Simulation summary

- Li2Na2OTe (R-3m): DFT (PBE) volume 21.1 Å³/atom